Calculated properties

With HSE06, we obtain for orthorhombic Cl2 I2 Na2 Sn1 [Cmmm] an energy of mixing from Na2SnI4 and Na2SnCl4 in the Cmmm structure of 10.33 meV/atom.